Calculated properties

Q: What does r2SCAN+rVV10 give for a shorted capacitor of polar (Pca21) ZrO2 (001) on Ti-ended TiN(111) and under Mo(110) (8 cation planes thick, rock-salt TiN and bcc Mo strained to fit the film, abrupt single-domain model, polarization counted from cubic fluorite, polarized toward the top interface, at the interface that the polarization points toward) (remark: not checked against measurements)?
A: The areal density of contacts between oxygen in the film and molybdenum in the electrode is 11.3 per nm², the minimum distance between O in the film and Mo in the electrode is 2.12 Å, the average O–Mo contact length (O in the film, Mo in the electrode) is 2.18 Å, the areal density of contacts between zirconium in the film and molybdenum in the electrode is 27.5 per nm², the minimum distance between Zr in the film and Mo in the electrode is 2.79 Å and the average Zr–Mo contact length (Zr in the film, Mo in the electrode) is 3.22 Å.

Task: estimate the r2SCAN+rVV10 result for the short-circuited Mo(110)/Pca2_1-HfO2(001)/Mo(110) heterostructure (8 cation planes thick, bcc Mo strained to fit the film, abrupt single-domain model, polarization counted from cubic fluorite, with 1 O added for each outermost cation at its top interface, polarized toward the top interface, at the interface that the polarization points away from) (remark: not checked against measurements).
Answer: areal density of contacts between oxygen in the film and molybdenum in the electrode 19.1 per nm², minimum distance between O in the film and Mo in the electrode 2.07 Å, average O–Mo contact length (O in the film, Mo in the electrode) 2.19 Å, areal density of contacts between hafnium in the film and molybdenum in the electrode 28.0 per nm², minimum distance between Hf in the film and Mo in the electrode 2.93 Å and average Hf–Mo contact length (Hf in the film, Mo in the electrode) 3.43 Å